Simulation summary

Compound & Case & Theory & Lowest Wiberg index of any platinum–chlorine bond & max Wiberg BO for Pt–Cl bonds & Pt–O(H2O) WBI \\
\hline
aqueous-phase [PtCl5(H2O)]− & octahedral, spin multiplicity 1 & ωB97M-V/SMD//B3LYP-D4 with no outer waters & 0.47 & 0.64 & 0.26 \\